Computed values

HSE06 on r2SCAN+rVV10 geometries predicts that substitutional sulfur at the O site in the 180° polarization domain wall lying on (010) in Pca2_1 Hf₀.₅Zr₀.₅O₂ (with tetragonal displacements inverted across the wall and no slip of the polar layers, giving local Pbca order, alternating cation planes normal to c, charge state 0, 3-fold coordinated oxygen site at (0.25, 0.75, 0.25) in reduced coordinates of the nonpolar parent, 53 Å² of wall per defect, wall motion taking oxygen across the cation plane) (remark: not checked against measurements) has a barrier for the wall to step through the defect (easier direction) of 0.772 eV, a barrier for the wall to step through the defect (harder direction) of 0.781 eV, a highest overall climb for the wall to pass the defect (easier direction) of 0.925 eV, a highest overall climb for the wall to pass the defect (harder direction) of 0.926 eV and a barrier for the same area of wall without the defect of 0.849 eV. HSE06 on r2SCAN+rVV10 geometries gives Al in place of Hf at the 180° domain wall on (100) in polar orthorhombic (Pca21) HfO2 (with the tetragonal pattern kept and the polar layers in register, charge -1, defect at (0, 0, 0) of the non-polar parent's cell, one defect per 51 Å² of wall, wall moving with oxygen staying in its cation tetrahedron) (remark: not checked against measurements; the fixed cell favours places midway through a step; depends on the cell's width; uncorrected for its images' field, which can attract the wall) a barrier for the wall to step through the defect (easier direction) of 0.167 eV, a barrier for the wall to step through the defect (harder direction) of 0.170 eV, a highest overall climb for the wall to pass the defect (easier direction) of 0.390 eV and a highest overall climb for the wall to pass the defect (harder direction) of 0.400 eV. PBEsol on r2SCAN+rVV10 geometries gives paired Sc_Al and V_N at the 180° DW on (213̄0) in wz-AlN (kinked IDB*, kink spacing 2½ cells, migrating by kink motion, charge state +1, defect at fractional coordinates (0.333, 0.667, 0) and (0.333, 0.667, -0.5) of the nonpolar parent cell, one defect per 82 Å² of wall) (remark: not checked against measurements; uncorrected for its images' field, which can attract the wall) a barrier for the wall to step through the defect (easier direction) of 0.514 eV, a barrier for the wall to step through the defect (harder direction) of 0.543 eV, a highest overall climb for the wall to pass the defect (easier direction) of 1.263 eV and a highest overall climb for the wall to pass the defect (harder direction) of 1.402 eV. r2SCAN on r2SCAN+rVV10 geometries gives V_N at a (213̄0) 180° domain wall in wurtzite GaN (IDB* with kinks 2.5 u.c. apart, migration step = shift of the existing kinks, q = +3, A_wall = 87 Å² per defect) (remark: not checked against measurements; one structure has almost no gap; uncorrected for its images' field, which can attract the wall) a barrier for the wall to step through the defect (easier direction) of 0.461 eV, a barrier for the wall to step through the defect (harder direction) of 0.475 eV, a highest overall climb for the wall to pass the defect (easier direction) of 1.575 eV and a highest overall climb for the wall to pass the defect (harder direction) of 1.760 eV. HSE06 on r2SCAN+rVV10 geometries gives La in place of Hf at the 180° domain wall on (010) in polar orthorhombic (Pca21) Hf0.5Zr0.5O2 (with the tetragonal pattern reversed and the polar layers in register, which is locally Pbca, cations ordered in planes that alternate along c, charge -1, defect at (0, 0, 0) of the non-polar parent's cell, one defect per 53 Å² of wall, wall moving with oxygen crossing the cation plane) (remark: not checked against measurements; uncorrected for its images' field, which can attract the wall) a barrier for the wall to step through the defect (easier direction) of 0.891 eV, a barrier for the wall to step through the defect (harder direction) of 0.963 eV, a highest overall climb for the wall to pass the defect (easier direction) of 0.946 eV and a highest overall climb for the wall to pass the defect (harder direction) of 1.030 eV. HSE06 on r2SCAN+rVV10 geometries gives substitutional lead at the Hf site in the 180° polarization domain wall lying on (010) in Pca2_1 Hf₀.₅Zr₀.₅O₂ (tetragonal distortion in antiphase across a Pbca-like boundary, polar layers not offset, cation planes alternating along the c axis, net charge 0, defect at nonpolar parent coordinates (0, 0, 0), 53 Å² of boundary per defect, boundary motion with O traversing the cation plane) (remark: not checked against measurements) a barrier for the wall to step through the defect (easier direction) of 0.911 eV, a barrier for the wall to step through the defect (harder direction) of 0.944 eV, a highest overall climb for the wall to pass the defect (easier direction) of 0.931 eV, a highest overall climb for the wall to pass the defect (harder direction) of 0.944 eV and a barrier for the same area of wall without the defect of 0.849 eV. LDA on r2SCAN+rVV10 geometries gives zirconium on the niobium sublattice at the 180-degree (112̄0) domain wall in R3c-phase LiNbO₃ (for the Y wall, with a charge--1 defect at (0, 0, 0) in rhombohedral coordinates of the non-polar parent and a wall defect density of 1 per 82 Å²) (remark: not checked against measurements; uncorrected for its images' field, which can attract the wall) a barrier for the wall to step through the defect (easier direction) of 0.119 eV, a barrier for the wall to step through the defect (harder direction) of 0.119 eV, a highest overall climb for the wall to pass the defect (easier direction) of 0.187 eV and a highest overall climb for the wall to pass the defect (harder direction) of 0.190 eV. r2SCAN on r2SCAN+rVV10 geometries gives substitutional gadolinium at the Hf site in the 180° polarization domain wall lying on (100) in Pca2_1 HfO₂ (tetragonal mode in phase across the wall, in-register polar layers, -1 charge state, defect position (0, 0, 0) in nonpolar parent cell units, one defect every 51 Å² of wall, non-crossing wall motion (O within its cation tetrahedron)) (remark: not checked against measurements; the fixed cell favours places midway through a step; depends on the cell's width; uncorrected for its images' field, which can attract the wall) a barrier for the wall to step through the defect (easier direction) of 0.007 eV, a barrier for the wall to step through the defect (harder direction) of 0.008 eV, a highest overall climb for the wall to pass the defect (easier direction) of 0.423 eV and a highest overall climb for the wall to pass the defect (harder direction) of 0.428 eV. LDA on r2SCAN+rVV10 geometries predicts that wurtzite GaN with Zn replacing Ga at the 180° domain wall on (101̄0) (zigzag IDB*, defect charge -1 e, 1 defect/99 Å² of domain wall, wall constrained to stay flat while moving) (remark: not checked against measurements; uncorrected for its images' field, which can attract the wall) has a barrier for the wall to step through the defect (easier direction) of 3.420 eV, a barrier for the wall to step through the defect (harder direction) of 3.597 eV, a highest overall climb for the wall to pass the defect (easier direction) of 3.579 eV and a highest overall climb for the wall to pass the defect (harder direction) of 3.597 eV. PBEsol on r2SCAN+rVV10 geometries gives nitrogen on the oxygen sublattice at the 180-degree (112̄0) domain wall in R3c-phase LiNbO₃ (for the Y wall, with a charge--1 defect at (0.625, 0.875, 0.25) in rhombohedral coordinates of the non-polar parent and a wall defect density of 1 per 82 Å²) (remark: not checked against measurements; uncorrected for its images' field, which can attract the wall) a barrier for the wall to step through the defect (easier direction) of 0.126 eV, a barrier for the wall to step through the defect (harder direction) of 0.206 eV, a highest overall climb for the wall to pass the defect (easier direction) of 0.187 eV and a highest overall climb for the wall to pass the defect (harder direction) of 0.219 eV. r2SCAN+rVV10 predicts that Sn in place of Al at the 180° domain wall on (10-10) in wurtzite AlN (the zigzag inversion boundary IDB*, charge +1, one defect per 93 Å² of wall, wall moving held flat) (remark: not checked against measurements; uncorrected for its images' field, which can attract the wall) has a barrier for the wall to step through the defect (easier direction) of 3.009 eV, a barrier for the wall to step through the defect (harder direction) of 3.086 eV, a highest overall climb for the wall to pass the defect (easier direction) of 3.219 eV and a highest overall climb for the wall to pass the defect (harder direction) of 3.234 eV. r2SCAN on r2SCAN+rVV10 geometries gives t-BaTiO₃ with V_O at the 180° DW on (100) (a and b fixed to the SrTiO₃ lattice, q = +2, defect site (0, 0.5, 0.5) in the paraelectric reference cell, 65 Å² of wall per defect, wall kept planar as it moves) (remark: not checked against measurements; uncorrected for its images' field, which can attract the wall) a barrier for the wall to step through the defect (easier direction) of 0.263 eV, a barrier for the wall to step through the defect (harder direction) of 0.294 eV, a highest overall climb for the wall to pass the defect (easier direction) of 0.353 eV and a highest overall climb for the wall to pass the defect (harder direction) of 0.353 eV. r2SCAN+rVV10 gives substitutional indium at the Hf site in the 180° polarization domain wall lying on (010) in Pca2_1 Hf₀.₅Zr₀.₅O₂ (tetragonal distortion in antiphase across a Pbca-like boundary, polar layers not offset, cation planes alternating along the c axis, net charge -1, defect at nonpolar parent coordinates (0, 0, 0), 53 Å² of boundary per defect, boundary motion with O traversing the cation plane) (remark: not checked against measurements; uncorrected for its images' field, which can attract the wall) a barrier for the wall to step through the defect (easier direction) of 0.844 eV, a barrier for the wall to step through the defect (harder direction) of 0.874 eV, a highest overall climb for the wall to pass the defect (easier direction) of 0.849 eV and a highest overall climb for the wall to pass the defect (harder direction) of 0.874 eV. HSE06 on r2SCAN+rVV10 geometries gives substitutional zirconium at the Hf site in the 180° polarization domain wall lying on (010) in Pca2_1 HfO₂ (with the tetragonal pattern reversed and the polar layers in register, which is locally Pbca, at -2% biaxial strain across the polar axis, charge 0, defect at (0, 0, 0) of the non-polar parent's cell, one defect per 52 Å² of wall, wall moving with oxygen crossing the cation plane) (remark: not checked against measurements) a barrier for the wall to step through the defect (easier direction) of 0.829 eV, a barrier for the wall to step through the defect (harder direction) of 0.835 eV, a highest overall climb for the wall to pass the defect (easier direction) of 0.837 eV, a highest overall climb for the wall to pass the defect (harder direction) of 0.838 eV and a barrier for the same area of wall without the defect of 0.831 eV. HSE06 on r2SCAN+rVV10 geometries gives substitutional lanthanum at the Zr site in the 180° polarization domain wall lying on (100) in Pca2_1 ZrO₂ (with the tetragonal pattern reversed and the polar layers in register, charge -1, defect at (0, 0, 0) of the non-polar parent's cell, one defect per 51 Å² of wall, wall moving with oxygen crossing the cation plane) (remark: not checked against measurements; uncorrected for its images' field, which can attract the wall) a barrier for the wall to step through the defect (easier direction) of 0.033 eV, a barrier for the wall to step through the defect (harder direction) of 0.303 eV, a highest overall climb for the wall to pass the defect (easier direction) of 0.451 eV and a highest overall climb for the wall to pass the defect (harder direction) of 0.518 eV. r2SCAN on r2SCAN+rVV10 geometries predicts that F in place of O at the 180° domain wall on (100) in tetragonal PbTiO3 (with a and b clamped to SrTiO3, charge +1, defect at (0.5, 0.5, 0) of the non-polar parent's cell, one defect per 65 Å² of wall, wall moving held flat) (remark: not checked against measurements; uncorrected for its images' field, which can attract the wall) has a barrier for the wall to step through the defect (easier direction) of 0.167 eV, a barrier for the wall to step through the defect (harder direction) of 0.168 eV, a highest overall climb for the wall to pass the defect (easier direction) of 0.494 eV and a highest overall climb for the wall to pass the defect (harder direction) of 0.495 eV.